Crystal	Space group	Case	Method	Magnetic moment [μB/atom]
MnGaGe	I4/mmm	(001) surface, 23.0 Å film	HSE06 hybrid DFT	1.10